Calculated properties

A Sb atom occupying a N lattice site in β-trisilicon tetranitride (3-coordinate N site, mean N–Si bond length 1.74 Å, spin-only moments 1 μB (charge +3) and 0 μB (charge +2), charge +2 in a higher-lying local minimum) was studied in HISS + one-dimensional multiphonon theory with HSE06 coupling (remark: it has rearranged away from the named sites; the repulsion is overstated; such values missed their lab check badly, and real capture can be far faster), where its direct nonradiative multiphonon hole capture cross section at room temperature, initial charge state +2 equals 6.2e-22 cm².

An interstitial Co atom in monoclinic hafnium(IV) oxide (net spin moment: 2 μB for charge +3, 1 μB for charge +2) was studied in DD-r²SCAN + one-dimensional multiphonon theory with HSE06 coupling (remark: a real capture probably passes through an excited state; the host also self-traps holes; the repulsion is overstated; such values missed their lab check badly, and real capture can be far faster), where its direct nonradiative multiphonon hole capture cross section at room temperature, initial charge state +2 equals 4.4e-21 cm².

Within r²SCAN + one-dimensional multiphonon theory with HSE06 coupling, interstitial O in alpha-aluminum(III) oxide (space group R$\bar{3}$c) (net spin moment: 0 μB for charge 0, 1 μB for charge -1) (remark: one charge is never the lowest (negative U); other routes probably dominate; such values missed their lab check badly, and real capture can be far faster) is found to have a direct nonradiative multiphonon hole capture cross section at room temperature, initial charge state -1 of 2.1e-17 cm².

Within HISS + one-dimensional multiphonon theory with HSE06 coupling, a complex of a F atom occupying a C lattice site and a Si vacancy defect in 4H-carborundum (hk configuration, C(h) and Si(k) sites, total magnetic moment 1 μ_B for q = 0 and 0 μ_B for q = -1) (remark: such values missed their lab check badly, and real capture can be far faster) is found to have a σ$_n$(T = 300 K) for direct multiphonon capture of an electron at a defect of charge 0 of 2.8e-19 cm².

A substitutional Ni dopant in diamond cubic elemental silicon (net spin moment: 0 μB for charge 0, 1 μB for charge -1) was studied in HSE06 + one-dimensional multiphonon theory (remark: the spin is unsure; the carrier changes its orbital on the way; from an extrapolated curve; such values missed their lab check badly, and real capture can be far faster), where its σ$_n$(T = 300 K) for direct multiphonon capture of an electron at a defect of charge 0 equals 2.1e-19 cm², its σ$_n$(T = 150 K) for direct multiphonon capture of an electron at a defect of charge 0 equals 9.3e-21 cm², its σ$_n$(T = 450 K) for direct multiphonon capture of an electron at a defect of charge 0 equals 1e-18 cm², its electron capture coefficient C$_n$ at room temperature by direct multiphonon capture, initial charge state 0 equals 4.4e-12 cm³/s and its local Arrhenius activation energy of the electron-capture cross-section σ$_n$ at about 300 K, trap charge 0 before capture equals 0.11 eV.

A complex of a Ga vacancy defect and a N vacancy defect in α-gallium mononitride (net spin moment: 1 μB for charge -1, 0 μB for charge -2) was studied in DD-r²SCAN + one-dimensional multiphonon theory with HSE06 coupling (remark: from an extrapolated curve; other routes probably dominate; such values missed their lab check badly, and real capture can be far faster), where its direct nonradiative multiphonon hole capture cross section at room temperature, initial charge state -2 equals 8.8e-22 cm².

A P atom occupying a Si lattice site in α-quartz silicon(IV) oxide (total magnetization (μB): 1 for q = 0, 0 for q = -1, metastable minimum for q = 0) was studied in HISS + one-dimensional multiphonon theory with HSE06 coupling (remark: one charge is never the lowest (negative U); one vibration describes it poorly; other routes probably dominate; depends on where the coupling is taken; such values missed their lab check badly, and real capture can be far faster), where its direct nonradiative multiphonon hole capture cross section at room temperature, initial charge state -1 equals 1.4e-23 cm².

A Pt atom occupying a Hf lattice site in HfZrO$_4$ (hafnium zirconate) (space group Pc) (net spin moment: 1 μB for charge +1, 0 μB for charge 0) was studied in HSE06 + one-dimensional multiphonon theory (remark: the host also self-traps holes; from an extrapolated curve; such values missed their lab check badly, and real capture can be far faster), where its direct nonradiative multiphonon hole capture cross section at room temperature, initial charge state 0 equals 9.9e-15 cm², its direct nonradiative multiphonon hole capture cross section at T = 150 K, initial charge state 0 equals 1.5e-14 cm², its direct nonradiative multiphonon hole capture cross section at T = 450 K, initial charge state 0 equals 7.5e-15 cm², its hole capture coefficient C$_p$ at room temperature by direct multiphonon capture, initial charge state 0 equals 7.3e-08 cm³/s and its activation energy of the hole capture cross section near 300 K for charge state 0 equals -0.02 eV.

Within DD-r²SCAN + one-dimensional multiphonon theory with HSE06 coupling, a complex of a Si atom occupying a Ga lattice site and an O vacancy defect in InGaZnO$_4$ (indium gallium zinc oxide) (space group P2/m) (ordered cation arrangement, at the O site with 2 Ga and 2 Zn nearest neighbours, mean distance 1.99 Å, net magnetization 1 μB in charge state +2 and 0 μB in charge state +1, metastable structure in charge state +2) (remark: one charge is never the lowest (negative U); the pair isn't bound at some charges; from an extrapolated curve; near or past the s-wave limit, so it only shows fast capture; such values missed their lab check badly, and real capture can be far faster) is found to have a σ$_n$(T = 300 K) for direct multiphonon capture of an electron at a defect of charge +2 of 1.2e-12 cm².

Within DD-r²SCAN + one-dimensional multiphonon theory with HSE06 coupling, a complex of a substitutional N dopant and the vacancy in germanium-I (net spin moment: 1 μB for charge -2, 0 μB for charge -3) (remark: depends on the cell's size; such values missed their lab check badly, and real capture can be far faster) is found to have a σ$_n$(T = 300 K) for direct multiphonon capture of an electron at a defect of charge -2 of 9e-17 cm².

Sn on Si's site in Si2N2O (space group Cmc21) (net spin 0 μB at charge 0 and 1 μB at charge -1) was studied in r²SCAN + one-dimensional multiphonon theory with HSE06 coupling (remark: one charge is never the lowest (negative U); near or past the s-wave limit, so it only shows fast capture; such values missed their lab check badly, and real capture can be far faster), where its σ$_n$(T = 300 K) for direct multiphonon capture of an electron at a defect of charge 0 equals 1.6e-13 cm².

A Hg atom occupying a Zr lattice site in monoclinic zirconium(IV) oxide (space group P2$_1$/c) (total magnetization (μB): 0 for q = 0, 1 for q = -1, metastable minimum for q = 0) was studied in DD-r²SCAN + one-dimensional multiphonon theory with HSE06 coupling (remark: a lower electronic state was found; one charge is never the lowest (negative U); the host also self-traps holes; near or past the s-wave limit, so it only shows fast capture; such values missed their lab check badly, and real capture can be far faster), where its direct nonradiative multiphonon hole capture cross section at room temperature, initial charge state -1 equals 2.3e-14 cm².

Within HSE06 + one-dimensional multiphonon theory, interstitial N in β-Ga2O3 (space group C2/m) (net spin 0 μB at charge +3 and 1 μB at charge +2, in a metastable form at charge +3) (remark: the same atoms are lower as another defect; the host also self-traps holes; the repulsion is overstated; such values missed their lab check badly, and real capture can be far faster) is found to have a direct nonradiative multiphonon hole capture cross section at room temperature, initial charge state +2 of 1.4e-24 cm², a direct nonradiative multiphonon hole capture cross section at T = 450 K, initial charge state +2 of 2.1e-23 cm² and a hole capture coefficient C$_p$ at room temperature by direct multiphonon capture, initial charge state +2 of 8.4e-18 cm³/s.

Within DD-r²SCAN + one-dimensional multiphonon theory with HSE06 coupling, a Ge vacancy defect in zinc-blende SiGe (ordered alloy, total magnetic moment 1 μB for q = -1 and 2 μB for q = -2) (remark: the same atoms are lower as another defect; the spin is unsure; from an extrapolated curve; other routes probably dominate; such values missed their lab check badly, and real capture can be far faster) is found to have a direct nonradiative multiphonon hole capture cross section at room temperature, initial charge state -2 of 3e-23 cm².